PBEsol predicts that neutral antisite Ti on the Al sublattice in Al3CuTi2 in P63/mmc (36-atom cell, from the pure elements) has an E_form of 0.99 eV. HSE06 predicts that the (11-20) NZnZr2 surface in R-3m (4.9 Å film) (remark: doubtful: it includes the strain energy of another functional's geometry) has a specific surface energy of 1.87 J/m². r²SCAN+rVV10+SOC predicts that Zn replacing Ga in CoFeGaHf in F-43m (1 in 8) has an electronic density of states near the Fermi level (within about 0.4 eV) of 0.498 states/eV per atom. r2SCAN gives the (010) CoGe4La2Pt surface in Amm2 (10.7 Å film) an electronic density of states near the Fermi level (within about 0.2 eV) of 0.568 states/eV per atom. HSE06 gives Ga replacing Zn (site 2 of 5) in MgTe6Zn5 in P3m1 (1 in 15) a calculated energy of the lowest unoccupied state relative to the highest occupied state of 0.000 eV. r²SCAN+SOC predicts that neutral antisite Au on the Ga sublattice (5-fold site) in AuBa2Ga3Ge4 in P-4m2 (40-atom cell) has an electronic density of states near the Fermi level (within about 0.4 eV) of 0.308 states/eV per atom. HSE06 gives Al2Ga3P3Sb2 in Imm2 an a of 4.056 angstrom, a lattice parameter b of 20.36 angstrom, a unit cell dimension c of 5.699 angstrom, a D_calc of 4.232 g cm⁻³, an avg. NN distance rNN of 2.420 angstrom and a shortest interatomic distance of 2.369 angstrom. PBEsol predicts that the (11-20) CoNi2Pd surface in P-6m2 (7.7 Å film) has an E_vac − EF of 4.69 eV. r2SCAN predicts that the (001) germanium ditelluride surface in C2/c (20.1 Å film) has an ionisation energy of 5.48 eV. r²SCAN+SOC gives the (100) Pd3Ta surface in P21/m (9.5 Å film) an electronic density of states near the Fermi level (within about 0.2 eV) of 0.563 states/eV per atom. PBEsol predicts that the (001) MgO4Ru surface in P21/c (10.0 Å film) has an electronic density of states near the Fermi level (within about 0.2 eV) of 0.798 states/eV per atom. MACE-MPA-0 (machine-learned potential) gives the (0001) Ag2Al2Ga4Mg3 surface in P-3m1 (12.2 Å film) a specific surface energy of 0.50 J/m².